Simulation summary

At the DFT (PBEsol) level, TlInSe$_2$O$_6$F$_2$ (space group Pm, no. 6) (remark: doubtful: the cell and its end members may not have kept one structure) shows a formation energy referenced to the P21/m phases of InSeO$_3$F and TlSeO$_3$F of 6.239 meV per atom.